crystal & system & method & remark & Hf···O separation of the attacked centre and the leaving atom [Å] & internuclear distance r between the attacked hafnium and the nitrogen of the attacking molecule [Å] & distance between the attacking molecule's nitrogen and the transferring hydrogen [Å] & interatomic distance between the departing O and the migrating H [Å] \\
\hline
La$_2$Hf$_2$O$_7$ in the amorphous state & reaction Hf-O + NH3 → Hf-NH2 + H-O of one molecule with one Hf-O bond, at one 2.03 Å bond picked for a low transition state, with the attacked Hf bonded to 6 O, and the leaving O to 1 Hf and 3 La at angles of 87°, 95° and 96° to the bond, in the product & r2SCAN+rVV10 & a learned potential made the glass; other bonds change too; the attacked bond doesn't fully break & 2.41 & 2.26 & 2.35 & 0.97 \\